When Hf₂ON₂ in I4/mmm, No. 139 is calculated with r²SCAN, the mean Hf on-site force constant is 436 N/m, the mean O on-site force constant is 224 N/m and the mean N on-site force constant is 274 N/m.

When ZnGeF₆ (zinc fluorogermanate) in R-3, No. 148 (at a temperature of 600 K) is calculated with r²SCAN, the cubic-to-harmonic force ratio in percent at classical thermal displacements is 23, the percentage of the inverse lifetime of heat-carrying phonons due to four-phonon collisions is 20 and the tunnelling contribution as a percentage of thermal conductivity is 17.

When brannerite-type magnesium metavanadate (at a temperature of 300 K) is calculated with r2SCAN+rVV10, the median speed of heat-carrying phonons along the highest-κ direction is 2.9 km s⁻¹ and the median lifetime of phonons carrying heat along the best-conducting direction is 2.6 ps.

When Y2Bi4S9 in P-3c1 (at 300 K) is calculated with r2SCAN+rVV10, the phonon frequency below which 50% of the heat is carried is 26 cm⁻¹ and the phonon frequency below which 90% of the heat is carried is 79 cm⁻¹.